## silanol-terminated SiO2(101) in the α-cristobalite structure, α_OH = 4.9 OH/nm² (single silanols only), reaction O-BiCl2* + Sb(SiMe3)3 → O-BiCl(Sb(SiMe3)2)* + SiMe3Cl (ligand swap with a co-reactant; following O-H* + BiCl3 → O-BiCl2* + HCl; the grafted Bi is bonded to one O of the surface), 1.63 nm² cell
ωB97M-V//r²SCAN+rVV10 results
remark: not checked against measurements
ΔE_ads before reaction (negative if bound): -1.15 eV
reaction energy from separated reactants to separated products: -1.02 eV
pre-desorption reaction energy, from separated reactants to adsorbed products: -1.29 eV
product desorption energy: 0.27 eV